Simulation summary

[r2SCAN meta-GGA] Ga4PdRh3 (Pmmm, no. 47): Rh 4d partial density of states at the Fermi level per eV per Rh atom = 0.80, Pd 4d partial density of states at the Fermi level per eV per Pd atom = 0.34, Ga 4s partial density of states at the Fermi level per eV per Ga atom = 0.090, Ga 4p partial density of states at the Fermi level per eV per Ga atom = 0.26